DFT results

| Crystal | Space group | Functional | Result | observed |
|---|---|---|---|---|
| stannite-type Cu2ZnGeS4 | - | DFT-r2SCAN | crystallographic density Dx 4.39 g/cc; energy relative to the most stable decomposition products 0 meV/atom | density 4.354 g/cm³ (stannite, 300 K, X-ray) |
| tetragonal KPd6Se2 | No. 123 | DFT-r2SCAN | crystallographic density Dx 8.10 g/cc; energy relative to the most stable decomposition products 41 meV/atom; cohesive energy 3.75 eV atom⁻¹; density of states at the Fermi level 0.89 per eV per atom | - |
| monoclinic Sn2TeS | No. 6 | r²SCAN+rVV10 | crystallographic density Dx 5.72 g/cc; energy relative to the most stable decomposition products 60 meV/atom; cohesive energy 3.47 eV atom⁻¹ | - |
| hexagonal LaZn5 | No. 191 | DFT-r2SCAN | crystallographic density Dx 7.22 g/cc; energy relative to the most stable decomposition products 1 meV/atom; cohesive energy 2.23 eV atom⁻¹; density of states at the Fermi level 0.34 per eV per atom | - |